Calculated properties

| Compound | Space group | Functional | net magnetization [μB/atom] |
|---|---|---|---|
| Zr4Mo4Ge3C5 | #164 | PBEsol | 0.00 |